crystal & system & theory & remark & reaction energy per added molecule (on going from 2.05 to 2.74 per nm², negative if favourable) [eV] & reaction energy per added molecule (on going from 2.74 to 3.08 per nm², negative if favourable) [eV] \\
\hline
bare (1$\bar{1}$02)-oriented α-Al$_{2}$O$_{3}$ substrate & ordered monolayer of the amine C10H6F17N (R-NH2 → RNH2*, R = 1H,1H,2H,2H-perfluorodecyl) & r²SCAN+rVV10 on rev-vdW-DF2 geometries & not checked against measurements; a small difference, which magnifies errors & -2.3 & -2.8 \\